Simulation summary

Compound & Space group & Theory & Bulk resistivity times mean free path along the axis where the product is largest [×10⁻¹⁶ Ω m²] \\
\hline
La3NiPd & #12 & r2SCAN meta-GGA & 45.7 \\